Calculated properties

1. NiPS3 (nickel hexathiohypodiphosphate) (space group R-3, no. 148): r2SCAN magnon bandwidth 65 meV
2. AgBiSF2 (space group Cmcm, no. 63): r2SCAN electron polaron mass 1.5 m_e
3. Ca2Ir2Si2B (space group C2/m, no. 12): r2SCAN field gradient Vzz (Ir) 6.30 ×10²¹ V/m², field gradient's asymmetry (Ir) 0.95
4. Ba2YAuO6 (space group Fm-3m), holes: HSE06 + SOC Seebeck coefficient at 600 K (doping 1e+18 per cm³) 823 μV/K, Seebeck coefficient at 600 K (doping 1e+19 per cm³) 624 μV/K, Seebeck coefficient at 600 K (doping 1e+20 per cm³) 427 μV/K, Seebeck coefficient at 600 K (doping 1e+21 per cm³) 234 μV/K
5. Mg5SeS4 (space group I4/mmm), holes: HSE06 + SOC highest power factor over relaxation time (with a coefficient of at least 100 microvolt per K, 300 K) 12 ×10¹⁰ W/(m K² s)
6. CaLa3Au4 (space group I4/mmm, no. 139): r2SCAN universal anisotropy index 0.19
7. hexagonal MoP(10-11)/rhombohedral B(10-11) interface: r²SCAN+rVV10 interface dipole -0.55 eV
8. Sc3NiIr2Sn3 (space group P-62m, no. 189), iridium-193 Mössbauer spectra: r2SCAN quadrupole splitting (Ir) 5.31 mm/s, field gradient Vzz (Ir) 34.5 ×10²¹ V/m², field gradient's asymmetry (Ir) 0.00